Within r2SCAN, a neutral carbon vacancy defect in U3Zr2C5 (C2/m) is found to have a net magnetic moment of the vacancy supercell relative to the pristine supercell of 0.05 Bohr magnetons.